compound & space group & system & functional & result \\
\hline
GaAl₂NP₂ & P3m1 & external pressure of 1.5 GPa & DFT-PBE & lattice constant a 3.662 Å; lattice constant c 8.978 Å; density 3.180 g/cm³; mean distance to the nearest neighbour 2.144 Å; shortest distance from Ga to its first shell of neighbours 2.188 Å; longest distance from Ga to its first shell of neighbours 2.349 Å \\
Sn₂Cs₂Br₃I₃ & Pmmm & (001) plane strained biaxially by +0.75% & DFT-PBE & lattice constant a 5.931 Å; lattice constant b 6.193 Å; lattice constant c 12.62 Å; density 4.026 g/cm³; mean distance to the nearest neighbour 3.279 Å; shortest distance from Cs to its first shell of neighbours 4.229 Å \\
tin tungsten oxide (SnWO₅) & I4mm & - & DFT-PBE & lattice constant a 5.331 Å; lattice constant c 9.370 Å; density 4.771 g/cm³; mean distance to the nearest neighbour 1.867 Å \\
In₂B₂N₃As & Cm & external pressure of 5 GPa & DFT-PBE & lattice constant a 12.05 Å; lattice constant b 3.300 Å; lattice constant c 5.536 Å; density 6.129 g/cm³; mean distance to the nearest neighbour 1.744 Å; shortest distance from As to its first shell of neighbours 2.110 Å \\
HfWAlC & P-6m2 & at 8 GPa & DFT-PBEsol & lattice constant a 3.066 Å; lattice constant c 13.65 Å; density 12.00 g/cm³; mean distance to the nearest neighbour 2.308 Å \\
lanthanum silver tantalum oxide (LaAgTa₂O₇) & I4̄m2 & - & DFT-PBEsol & lattice constant a 3.885 Å; lattice constant c 21.15 Å; density 7.500 g/cm³; mean distance to the nearest neighbour 2.033 Å \\
rhenium chromium oxide (ReCrO₄) & Immm & ε_[001] = +2.25%, uniaxial & DFT-PBE & lattice constant a 5.616 Å; lattice constant b 6.571 Å; lattice constant c 6.958 Å; density 7.818 g/cm³; mean distance to the nearest neighbour 1.942 Å; shortest distance from Cr to its first shell of neighbours 1.913 Å \\
ruthenium nickel germanide (RuNiGe₄) & R3̄m & - & DFT-r2SCAN & lattice constant a 4.067 Å; lattice constant c 20.16 Å; density 7.767 g/cm³; mean distance to the nearest neighbour 2.473 Å \\